the aqueous oxidation of the Si-Si bond of Si(SiH3)2(OH)-SiH3 (a cluster model of silicon) by H2O2 with F⁻ (microsolvated by 3 additional waters, 1 M etchant with its components preassociated, oxidation via a stepwise route) was studied in ωB97M-V/SMD//B3LYP-D4 (remark: this method missed its lab check; the change with temperature is unreliable), where its Gibbs energy of activation at 80 °C taken as the largest increase from the reactants or any preceding minimum equals 88.0 kJ mol⁻¹ and its common logarithm of the transition-state theory (TST) rate per bond per second with 1 molar pre-associated etchant at 80 °C equals -0.1.